Q: What does r2SCAN+DMFT at 600 K with a fixed double counting give for Fe<sub>3</sub>VSi<sub>2</sub> (space group No. 12) (double counting: fixed, bands: r2scan, kelvin: 600)?
A: The change in resistivity ρ on lowering the assumed scattering rate from Γ to Γ/10 is 48 %.

Task: estimate the r2SCAN+DMFT at 600 K with a fixed double counting result for Fe6Ga2B (space group P-62m).
Answer: change in resistivity ρ on lowering the assumed scattering rate from Γ to Γ/10 3 %, DMFT power factor in the paramagnetic state at 600 K 0.1 μW/(cm K²) and paramagnetic DMFT electronic thermal conductivity at 600 K 10.6 W/m-K

Task: estimate the r2SCAN+DMFT at 600 K with a fixed double counting result for Fe<sub>8</sub>VZr<sub>3</sub> (space group No. 160).
Answer: change in resistivity ρ on lowering the assumed scattering rate from Γ to Γ/10 18 %, DMFT power factor in the paramagnetic state at 600 K 0.0 μW/(cm K²) and paramagnetic DMFT electronic thermal conductivity at 600 K 14.6 W/m-K

Task: estimate the r2SCAN+DMFT at 600 K with a fixed double counting result for Ga<sub>3</sub>Mn (space group No. 136).
Answer: change in resistivity ρ on lowering the assumed scattering rate from Γ to Γ/10 21 % and paramagnetic DMFT electronic thermal conductivity at 600 K 2.9 W/m-K

Task: estimate the r2SCAN+DMFT at 600 K with a fixed double counting result for PdMnSb<sub>6</sub> (space group No. 12).
Answer: change in resistivity ρ on lowering the assumed scattering rate from Γ to Γ/10 8 %, DMFT power factor in the paramagnetic state at 600 K 0.5 μW/(cm K²) and paramagnetic DMFT electronic thermal conductivity at 600 K 6.8 W/m-K

Task: estimate the r2SCAN+DMFT at 600 K with a fixed double counting result for Co<sub>5</sub>Sc<sub>6</sub> (space group No. 71).
Answer: change in resistivity ρ on lowering the assumed scattering rate from Γ to Γ/10 87 %

Task: estimate the r2SCAN+DMFT at 600 K with a fixed double counting result for HfMoMn (space group Imma).
Answer: change in resistivity ρ on lowering the assumed scattering rate from Γ to Γ/10 58 %

Task: estimate the r2SCAN+DMFT at 600 K with a fixed double counting result for Heusler MnCo<sub>2</sub>Si (double counting: fixed, bands: r2scan, kelvin: 600).
Answer: change in resistivity ρ on lowering the assumed scattering rate from Γ to Γ/10 31 %, DMFT power factor in the paramagnetic state at 600 K 3.7 μW/(cm K²) and paramagnetic DMFT electronic thermal conductivity at 600 K 9.3 W/m-K

Task: estimate the r2SCAN+DMFT at 600 K with a fixed double counting result for Ga<sub>5</sub>Mn<sub>2</sub> (space group No. 127).
Answer: change in resistivity ρ on lowering the assumed scattering rate from Γ to Γ/10 2 %, DMFT power factor in the paramagnetic state at 600 K 0.1 μW/(cm K²) and paramagnetic DMFT electronic thermal conductivity at 600 K 9.0 W/m-K

Task: estimate the r2SCAN+DMFT at 600 K with a fixed double counting result for GaFe<sub>5</sub> (space group No. 65).
Answer: change in resistivity ρ on lowering the assumed scattering rate from Γ to Γ/10 7 %, DMFT power factor in the paramagnetic state at 600 K 0.3 μW/(cm K²) and DMFT-calculated κ<sub>el</sub> at 600 K 12.6 W/m-K

Q: What does r2SCAN+DMFT at 600 K with a fixed double counting give for Fe<sub>13</sub>Si<sub>2</sub> (space group No. 2)?
A: The change in resistivity ρ on lowering the assumed scattering rate from Γ to Γ/10 is 5 %, the DMFT power factor in the paramagnetic state at 600 K is 0.3 μW/(cm K²) and the DMFT-calculated κ<sub>el</sub> at 600 K is 13.3 W/m-K.

Q: What does r2SCAN+DMFT at 600 K with a fixed double counting give for CoFeTiSi (space group No. 216)?
A: The change in resistivity ρ on lowering the assumed scattering rate from Γ to Γ/10 is 35 % and the paramagnetic DMFT electronic thermal conductivity at 600 K is 7.0 W/m-K.